First-principles data

The reaction [C4H10O3P]H* + RuCp2 → [C4H10O3P]Ru(C5H5)* + CpH (RuCp2 = bis(cyclopentadienyl)ruthenium) at a full inhibitor layer of butylphosphonic acid (bound by BuPO3H2 → PC4H10O3* + ½ H2; 5.7 per nm²), less one molecule per cell, on Ru(0001) (clean surface) (1.57 nm² supercell, gas pressure 10 Pa) was studied in transition-state theory on r2SCAN+rVV10 (remark: not checked against measurements; from a constrained structure, not a true saddle; the final products' energy is unknown; the reference layer relaxed to a lower form; with estimated vibrations), where its log10 of the net rate per site in s⁻¹, ignoring competing reactions (150 °C) equals -32.8, its log10 of the net rate per site in s⁻¹, ignoring competing reactions (250 °C) equals -26.6 and its log10 of the net rate per site in s⁻¹, ignoring competing reactions (350 °C) equals -22.4.
Within CCSD(T)//ωB97X-D3(BJ), the gas-phase dissociative electron attachment e⁻ + MoOCl → MoCl⁻ + O (remark: not checked against measurements; some of this molecule's thresholds have a large triples correction; a ground state's spin is unsure) is found to have a thermochemical threshold energy at 0 K of 5.13 eV.
Within r2SCAN, Cu self-diffusion along the Σ11 (332)[1-10] symmetric tilt grain boundary in fcc Cu (remark: this method missed its lab check) is found to have a migration barrier of the Cu vacancy (along [1-10]) of 0.52 eV, a migration barrier of the Cu vacancy (along [11-3]) of 0.83 eV, a migration barrier of the Cu self-interstitial (along [1-10]) of 0.40 eV and a migration barrier of the Cu self-interstitial (along [11-3]) of 1.24 eV.
Within rev-vdW-DF2, (CH3)2NNH2* dissociation to CH3N(CH2)NH2* + H* on CH2CHCHCH2/Mo(110) with 1.8 CH2CHCHCH2 species/nm² (in-plane cell area 1.12 nm²) is found to have a C-H distance in the transition state (breaking bond) of 1.42 Å, a magnitude of the transition state's imaginary frequency (rigid slab) of 1069 cm-1, a net Bader charge on the adsorbate in the transition state of -0.35 e and a zero-point correction to the forward barrier of -0.16 eV.
An inhibitor layer of (dimethylamino)trimethylsilane (bound by SiMe3(NMe2) + H* → SiC3H9* + C2H7N) on amorphous SiO2 with 4.1 OH per nm² (1.45 nm² cell, 0.7 molecules per nm²) was studied in r2SCAN+rVV10 (remark: one patch of a glass that a learned potential made; the slab has a lower form), where its fraction of the surface covered by the molecules' van der Waals spheres equals 0.20, its diameter of the widest opening equals 10.1 Å and its mean height of the molecules' top atoms above the surface equals 2.7 Å.
Within HSE06 on r2SCAN geometries, a Ga atom (neighbours O at 1.85, 1.85 and 1.88 Å; nearest metal Zn at 2.79 Å; 1.74 Å from the defect) with the most spin in its sphere at an O vacancy (charge +1; the missing O was bonded to 1 Ga and 2 Zn; nearest metals Zn at 1.7 Å, Ga at 1.7 Å, Zn at 2.3 Å, Zn at 2.6 Å and Ga at 3.3 Å) in amorphous In-Ga-Zn-O (In:Ga:Zn = 1:3:6) (remark: not checked against measurements; a learned potential made the glass; this method's Ga and In couplings were 30 to 70% too small in two measured radicals; the isotropic part lacks core polarization; this form is never the stable one in HSE06) is found to have an isotropic ⁶⁹Ga hyperfine coupling of 1542 MHz, a principal ⁶⁹Ga hyperfine value (smallest in size) of 1471 MHz, a principal ⁶⁹Ga hyperfine value (middle in size) of 1473 MHz and a principal ⁶⁹Ga hyperfine value (largest in size) of 1680 MHz.
the gas-phase reaction V(NtBu)(NH2)3 → V(NtBu)(NH2)2 + NH2 was studied in r2SCAN-D4//PBE0-D3(BJ) (remark: not checked against measurements), where its bond dissociation enthalpy at 298 K equals 319.8 kJ/mol.
Within RPBE//rev-vdW-DF2, the Ir(211) surface reaction between an adsorbed hfac ligand and H2O* that produces H(hfac)* and OH* (Hhfac: hexafluoroacetylacetone (enol), hfac: hexafluoroacetylacetonate) is found to have an activation barrier from the separately adsorbed reactants of 0.75 eV.